Computed values

RPBE on r²SCAN geometries gives one impact of a neutral 25 eV Ar atom on Br-terminated Si(100)-(2×1) (one Br per dimer atom) (incident along the normal, aimed at a point 0.1 Å from the highest atom, which is Br, on a line that passes 0.10 Å from Br 2.1 Å above the top and 0.70 Å from Si at the top, slab at 0 K, at the moment of the greatest force on the projectile) (remark: not checked against measurements; one trajectory, not a mean) a potential energy (relative to the slab at rest and the projectile far away) of 17.96 eV.

r²SCAN+rVV10 on r²SCAN geometries gives one impact of a neutral 15 eV He atom on adsorbate-free W(100) (incident along the normal, on a line that passes 1.29 Å from W at the top and 1.64 Å from W at the top, slab at 0 K, at the moment of the greatest force on the projectile) (remark: not checked against measurements; one trajectory, not a mean) a potential energy (relative to the slab at rest and the projectile far away) of 11.47 eV.

DFT-r2SCAN gives one impact of a neutral 6.8 eV Xe atom on adsorbate-free Pt(111) (polar angle of incidence 30°, impact parameters of 1.91 Å and 0.58 Å with respect to two first-layer Pt atoms, surface temperature 0 K, evaluated when the force on the projectile peaks) (remark: not checked against measurements; one trajectory, not a mean) a potential energy (relative to the slab at rest and the projectile far away) of 3.65 eV.

PBEsol on r²SCAN geometries predicts that one impact of a neutral 15 eV Ar atom on fluorinated monoclinic HfO2(-111), with 18.3 F per nm² (incident along the normal, aimed at a point 0.1 Å from the highest Hf atom, on a line that passes 0.54 Å from F 1.8 Å above the top and 0.10 Å from Hf at the top, slab at 0 K, at the moment of the greatest force on the projectile) (remark: not checked against measurements; one trajectory, not a mean) has a potential energy (relative to the slab at rest and the projectile far away) of 5.17 eV.

r²SCAN+rVV10 on r²SCAN geometries gives one impact of a neutral 42 eV Ar atom on graphite(0001) surface (incident along the normal, on a line that passes 0.70 Å from C at the top and 0.72 Å from C at the top, slab at 0 K, at the moment of the greatest force on the projectile) (remark: not checked against measurements; one trajectory, not a mean) a potential energy (relative to the slab at rest and the projectile far away) of 19.63 eV.